Simulation summary

Calculations on the reaction O-AlEt2* + H → O-AlEt* + C2H6 (ligand's removal by a hydrogen atom; following O-H* + AlEt3 → O-AlEt2* + C2H6; the grafted Al is bonded to one O and one OH of the surface) on α-cristobalite SiO2(101) with 4.9 single silanols per nm² (1.63 nm² cell) with transition-state theory on RPBE//r²SCAN+rVV10 (remark: not checked against measurements) yield a decadic logarithm of the rate of passage over the barrier (s⁻¹ per empty site) starting from gas at 1 Torr and 100 °C of -5.1, a decadic logarithm of the rate of passage over the barrier (s⁻¹ per empty site) starting from gas at 1 Torr and 200 °C of -2.8, a decadic logarithm of the rate of passage over the barrier (s⁻¹ per empty site) starting from gas at 1 Torr and 300 °C of -1.3 and a decadic logarithm of the rate of passage over the barrier (s⁻¹ per empty site) starting from gas at 1 Torr and 400 °C of -0.2.